DFT results

r2SCAN+rVV10 predicts that a single Ni adatom on Rh(100) has a dTS(ad–Rh), shortest, lowest-barrier hop of 2.30 Å, a saddle-point height over the outermost atom of the clean surface, lowest-energy hopping path of 1.80 Å, a Bader charge at the transition state of the lowest-barrier hop of 0.23 e and a magnitude of the Hirshfeld atomic spin population N↑ − N↓ of the adatom at the easiest hop's saddle point of 1.14 μ_B.